According to ωB97M-V//ωB97X-D3(BJ), the gas-phase dissociative electron attachment e⁻ + Ti(vinyl)Cl3 → Ti(vinyl)Cl2 + Cl⁻ (remark: not checked against measurements; unsure, as CCSD(T) disagrees) has a thermochemical threshold energy at 0 K of 0.22 eV.
At the HSE06 on r2SCAN geometries level, an O atom (bonded to 1 In and 3 Zn; 2.73 Å from the defect) at an O vacancy holding one H (charge +1; as H on metal; the missing O was bonded to 1 In, 1 Ga and 1 Zn; nearest metals Zn at 1.9 Å, In at 2.1 Å, Ga at 2.7 Å, Zn at 3.4 Å and Zn at 3.4 Å) in amorphous InGaZnO4 of low density (5.53 g/cm³) (remark: such values missed their lab check; a learned potential made the glass; includes a lasting rearrangement of the glass) shows a quadrupole coupling C_Q of ¹⁷O of -1.71 MHz.
At the transition-state theory on rev-vdW-DF2//r2SCAN+rVV10 level, the reaction BuSH → SBu* + H* (by S-H scission, on the surface's metal atoms; BuSH = butanethiol) on Ru(0001), with a quarter layer of O in hcp hollows (2×2) (1.01 nm² cell, gas at 10 Pa) (remark: this method missed its lab check on sticking probabilities; with estimated vibrations) shows a Arrhenius activation energy of the reaction from the adsorbed state (250 °C) of 0.44 eV, a log10 of the rate constant of the reaction from the adsorbed state in s⁻¹ (250 °C) of 8.9, a log10 of the reverse rate constant in s⁻¹ (250 °C) of 2.8 and a log10 of the reaction probability per collision (250 °C) of 0.0.
According to transition-state theory on ωB97M-V//PBE0-D3(BJ), the gas-phase reaction AsH2(OMe) → AsH + MeOH (remark: not checked against measurements; the products need a change of spin) has a log10 of the high-pressure rate constant in s⁻¹ (200 °C) of -10.1, a log10 of the high-pressure rate constant in s⁻¹ (300 °C) of -5.9 and a log10 of the high-pressure rate constant in s⁻¹ (400 °C) of -3.0.
At the transition-state theory on r2SCAN+rVV10 level, ethanol adsorbed on non-crystalline SiO2 with 4.1 surface OH groups per square nanometer (supercell area 1.45 nm², p_gas = 10 Pa) (remark: not checked against measurements; one patch of a glass that a learned potential made; the slab has a lower form) shows a log10 of the equilibrium fractional coverage by the intact molecule, ignoring reactions (250 °C) of -3.8.
At the r2SCAN+rVV10 level, the reaction 1/2 N2(g) → N(surface) on initially clean RuAl(110) after adsorption of 8.0 N atoms per nm² (1.00 nm² slab cell) (remark: this method missed its lab check; r2SCAN+rVV10's magnetism here may be an artefact; this coverage is unstable against its neighbours, or a lower structure was missed) shows a mean reaction energy (from zero up to this coverage) of -0.50 eV and a mean reaction energy (from 4.0 per nm² up to this coverage) of -0.08 eV.
According to ωB97M-V//ωB97X-D3(BJ), the gas-phase dissociation AlMe(iBu)⁺ → Al(iBu) + CH3⁺ (remark: not checked against measurements) has a dissociation energy at 0 K of 5.96 eV.
At the PBEsol ΔSCF on r2SCAN+rVV10 geometries level, a surface Hf atom (bonded to 6 O, and to O of the adsorbate; 3.3 Å below the adsorbate-free surface's top heavy atom) beside intact adsorbed CF3COOH on non-crystalline HfO2 carrying 6.7 OH per nm² of surface (adsorption density 0.84 nm⁻²) (remark: its lab check passed, but had no case like this; one small patch, and a learned potential made the glass; its calibration, in a metal, may not carry over; at best metastable, as a reacted form is lower; a bond of the surface opens; less sure for a transition metal in a compound) shows a core-level Hf 4f7/2 binding energy (from the vacuum level of the adsorbate-free surface, calibrated to one measured line) of 20.33 eV.
At the r2SCAN on HSE06 geometries level, H in an interstitial position neighboring H in an interstitial position in Si2N2O (space group No. 36) (charge +1, spin 1/2, about C1 symmetry, nucleus: N with 3 Si at 1.72 to 1.73 Å, 2.46 Å from the atom with the most spin) (remark: this charge is never the stable one) shows a quadrupole coupling eQVzz/h of ¹⁴N of -1.90 MHz and a net spin on the atom (in its Voronoi cell) of 0.054 electrons.
At the r2SCAN+rVV10 level, a 5-atom W cluster on bare wurtzite ZnO(10-10) (unreacted with the surface) (remark: this method missed its lab check; a larger cell may hold a lower, longer shape; rests on an intact structure that is metastable against reacting with the surface; the flat form isn't level) shows an energy of the heaped or upright form less the flat-lying form of -0.98 eV.
According to r2SCAN+rVV10, the perovskite phase of PbTiO3 ((001) film at +3% biaxial strain, space group Pmc21) (remark: not checked against measurements; functionals give different space groups) has a mean bond length of Pb of 2.656 Å, a shortest bond of Pb of 2.403 Å, an effective coordination number of Pb of 8.1, a largest displacement of Pb from its ideal site of 0.48 Å, a mean bond length of Ti of 1.899 Å and a shortest bond of Ti of 1.813 Å.
At the rev-vdW-DF2 level, CH3C(CH3)O_ads on nickel (111) shows a shortest bond from adsorbate C to surface Ni of 1.99 Å, a shortest bond from adsorbate O to surface Ni of 1.98 Å, a C-C bond length within the adsorbate of 1.51 Å and a C-O bond length within the adsorbate of 1.38 Å.
At the r2SCAN level, an O atom (bonded to 1 In, 1 Ga and 1 Zn; 2.82 Å from the defect) at interstitial H (charge +1; as a hydroxyl; nearest metals Zn at 2.2 Å, Ga at 2.4 Å, Zn at 2.4 Å, In at 2.6 Å and In at 2.8 Å) in a-In–Ga–Zn–O with cation ratio In:Ga:Zn = 2:1:1 (remark: such values missed their lab check; a learned potential made the glass) shows a quadrupole coupling C_Q of ¹⁷O of 4.61 MHz and a field-gradient asymmetry η of 0.27.
According to r2SCAN+rVV10, CH4/h-BN (freestanding monolayer) (molecular adsorption, coverage 0.74 nm⁻²) has a net Bader charge on the adsorbate of 0.00 e and a vacuum level shift on adsorption of -0.01 eV.
According to transition-state theory on r2SCAN+rVV10, one NH3 molecule in Si36F8O68 model of FSG (SiOF) containing 7 atom % F (at the bottleneck of one cell, in a ring of 10 Si and 10 O atoms, centered 1.72 Å from the nearest atom of the unperturbed glass, shortest contact N–Si 2.00 Å) (remark: not checked against measurements; the glass is a bond-switching model; uncertain by an order of magnitude or more; a real film may be far more permeable) has a log10 of the permeability in mol/(m s Pa) (that cell's, dilute gas, 200 °C) of -19.5, a log10 of the permeability in mol/(m s Pa) (that cell's, dilute gas, 400 °C) of -18.4 and a log10 of the permeability in mol/(m s Pa) (that cell's, dilute gas, 900 °C) of -17.2.
At the optB88-vdW//r2SCAN+rVV10 level, the reaction [C2H3O2]* + Ru(cymene)(chd) → [C2H3O2]Ru(cymene)* + chd (Ru(cymene)(chd) = (1,3-cyclohexadiene)(p-cymene)ruthenium) at a full inhibitor layer of acetic acid (bound by AcOH + NH2* → C2H3O2* + NH3; 4.3 per nm²) on amorphous Si3N4 film surface with NH2 and NH site densities of 4.3 and 4.3 nm⁻², respectively (in-plane cell area 1.16 nm²) (remark: not checked against measurements; its edge-sharing tetrahedra may be unusually reactive; one patch of a glass that a learned potential made; the slab has a lower form) shows a reaction energy (from the separated reactants to the separated products) of 1.93 eV.
At the PBE0-D3(BJ)//ωB97X-D3(BJ) level, the gas-phase dissociation Rh(acac)(C2H4) → Rh(C2H4) + acac (acac: acetylacetonato) (remark: not checked against measurements) shows a bond dissociation energy at 0 K of 3.37 eV.
At the RPBE level, Ga on Co's site in hcp Co (space group P63/mmc) shows a local moment on the solute of -0.1 μB and a change in the total moment from the defect of -2.9 μB.
According to LAK on r2SCAN geometries, an O atom (neighbours Ga at 1.84 Å (which has 3 O), Ga at 1.93 Å (5 O), In at 2.14 Å (5 O); 5.65 Å from the defect) at an O vacancy holding one H (charge 0; as H on metal; the missing O was bonded to 1 Ga and 3 Zn; nearest metals Ga at 1.8 Å, Zn at 2.0 Å, Zn at 2.0 Å, Zn at 2.6 Å and In at 3.3 Å) in a-In–Ga–Zn–O with cation ratio In:Ga:Zn = 1:3:6 (remark: not checked against measurements; a learned potential made the glass; this form is never the stable one in HSE06) has an isotropic ¹⁷O hyperfine coupling of -55.8 MHz, a principal ¹⁷O hyperfine value (smallest in size) of -40.4 MHz, a principal ¹⁷O hyperfine value (middle in size) of -41.0 MHz and a principal ¹⁷O hyperfine value (largest in size) of -86.0 MHz.
According to B2GP-PLYP-D3(BJ)//ωB97X-D3(BJ), the gas-phase ion-pair formation e⁻ + AlEt2 → AlEt⁺ + C2H5⁻ + e⁻ (remark: not checked against measurements) has a thermochemical threshold energy at 0 K of 9.37 eV.
At the r2SCAN-D4//ωB97X-D3(BJ) level, the gas-phase dissociation InMe(OiPr) → In(OiPr) + CH3 (remark: not checked against measurements) shows a bond dissociation energy at 0 K of 0.65 eV.
According to r2SCAN-D4//PBE0-D3(BJ), the gas-phase reaction SnH3(tBu) → SnH2 + isobutane (remark: not checked against measurements) has a reaction enthalpy at 298 K of 55.0 kJ/mol.
According to LDA on r2SCAN+rVV10 geometries, La substituting for Zr paired with an O vacancy at the 180° domain wall on (010) in polar orthorhombic (Pca2₁) ZrO2 (no sign change of the tetragonal X_2⁻ mode, polar layers in register, net charge +1, defect at fractional positions (0, 0, 0) and (0.25, -0.25, 0.25) of the nonpolar parent, O site with CN = 3, wall area 54 Å² per defect, wall migration by the shift-inside path (O stays in its cation tetrahedron)) (remark: not checked against measurements) has a barrier for the same area of wall without the defect of 0.174 eV.
At the r2SCAN+rVV10 level, the reaction Si-H* + BuPO3H2 → Si-O2P(OH)Bu* + H2 (BuPO3H2 = butylphosphonic acid) on dimerized Si(100)-(2×1) surface saturated with one H atom per dimer atom (in-plane cell area 1.18 nm²) shows a H-H distance at the transition state (a bond that the reaction forms) of 1.07 Å, a O-Si distance at the transition state (a bond that the reaction forms) of 1.77 Å, a Si-H distance at the transition state (a bond that the reaction breaks) of 1.73 Å, a O-H distance at the transition state (a bond that the reaction breaks) of 1.16 Å, a lower bound on the transition state's imaginary frequency of 699 cm-1 and a zero-point correction to the transition-state energy (relative to the separated reactants) of -0.08 eV.